Calculated properties

Task: estimate the PBE0+D3(BJ) result for ScInN2 (space group R-3m).
Answer: calculated band gap 3.8 eV